Simulation summary

## La<sub>4</sub>Ni<sub>3</sub>O<sub>8</sub> (space group Fmmm), substitutional Ir on the Ni site (IrNi) (site 1 of 2), 1 out of 6
DFT-PBEsol results
remark: doubtful
substitution energy: 1.6 eV

## AuAg<sub>2</sub>Sn (space group P4/mmm), substitutional Cu on the Ag site (CuAg), 1 out of 16
SevenNet-0 (machine-learned potential) results
substitution energy: 0.3 eV

## M'-type YTaO<sub>4</sub>, substitutional Sn on the Y site (SnY), 1 out of 4
r2SCAN+rVV10 results
substitution energy: 7.6 eV

## A15 Nb<sub>3</sub>Pt, substitutional Sc on the Pt site (ScPt), 1 out of 8
MS-PBEl results
remark: doubtful: it includes the strain energy of another functional's geometry
substitution energy: 2.5 eV

## PNO (space group I2<sub>1</sub>2<sub>1</sub>2<sub>1</sub>), substitutional Sb on the P site (SbP), 1 out of 12
BLYP results
remark: doubtful: it includes the strain energy of another functional's geometry
substitution energy: 3.8 eV

## SrAuCuSi<sub>2</sub> (space group I-4m2), substitutional Zn on the Cu site (ZnCu), 1 out of 5
DFT-r2SCAN results
substitution energy: -0.1 eV

## Cu<sub>3</sub>Sn (space group P6<sub>3</sub>/mmc), substitutional Ni on the Sn site (NiSn), 1 out of 6
PET-OMat-S (machine-learned potential) results
substitution energy: 0.5 eV

## bcc V, substitutional Ti atom (Ti<sub>V</sub>), 1 out of 32
r2SCAN+D3(BJ)-ATM+SOC results
substitution energy: 0.3 eV

## ZnGeO<sub>3</sub> (space group Pnma), substitutional S on the O site (SO) (4-fold site), 1 out of 24
SevenNet-l3i5 (machine-learned potential) results
substitution energy: 3.1 eV

## La2CuZn4Ga3 (space group C222), In substituting for Zn (site 3 of 3), 1 in 12
DFT-PBEsol results
remark: doubtful
substitution energy: -0.1 eV

## CuSn2Sb3 (space group Cc), Ga substituting for Sn (site 2 of 2), 1 in 12
DFT-r2SCAN results
substitution energy: -0.4 eV

## A15 Nb<sub>3</sub>Ge (space group Pm-3n), substitutional Rh on the Ge site (RhGe), 1 out of 8
DFT-PBEsol results
substitution energy: 0.1 eV

## Sr<sub>2</sub>MgAl<sub>7</sub> (space group P-4m2), substitutional Ge on the Al site (GeAl) (site 3 of 5), 1 out of 28
MS-PBEl results
remark: doubtful: it includes the strain energy of another functional's geometry
substitution energy: 0.0 eV

## Rb2LiCdF6 (space group Fm-3m), Mg substituting for Li, 1 in 4
DFT-r2SCAN results
substitution energy: -5.7 eV

## BaBiBS4 (space group P-1, #2), zinc atom occupying a boron lattice site, 1 out of 6
DFT-PBEsol results
substitution energy: 1.5 eV

## PdAu<sub>3</sub>Ag<sub>5</sub>Sn<sub>3</sub> (space group P3m1), substitutional In on the Pd site (InPd), 1 out of 4
DFT-PBEsol results
remark: doubtful
substitution energy: 0.1 eV

## Sr3Pd (space group Cmcm), Hf substituting for Sr (14-fold site), 1 in 18
DFT-HSE06 results
substitution energy: 2.1 eV

## NiAgCu<sub>2</sub>In<sub>2</sub> (space group P3m1), substitutional Pd on the Ag site (PdAg), 1 out of 6
DFT-r2SCAN results
substitution energy: -0.8 eV

## K2ZnF4 (space group I4/mmm), Cl substituting for F (6-fold site), 1 in 20
DFT-PBEsol results
substitution energy: 2.4 eV

## Ti<sub>2</sub>Bi (space group I4/mmm), substitutional Pb on the Bi site (PbBi), 1 out of 10
MS1 results
remark: doubtful: it includes the strain energy of another functional's geometry
substitution energy: 0.3 eV

## SrAuF<sub>4</sub> (space group I4/mcm), substitutional Se on the F site (SeF), 1 out of 16
DFT-PBEsol results
substitution energy: 3.1 eV

## Mg<sub>3</sub>Cd<sub>2</sub>Zn<sub>3</sub>Se<sub>8</sub> (space group Pm), substitutional Al on the Zn site (AlZn) (site 2 of 3), 1 out of 6
AM05 results
remark: doubtful: it includes the strain energy of another functional's geometry
substitution energy: 0.7 eV

## CdSnP<sub>2</sub> chalcopyrite, substitutional Rh on the Cd site (RhCd), 1 out of 8
DFT-r2SCAN results
substitution energy: 0.5 eV

## Mg9AgIn2 (space group P4/mmm), Hg substituting for In, 1 in 8
PET-OMAD-S (machine-learned potential) results
substitution energy: -0.3 eV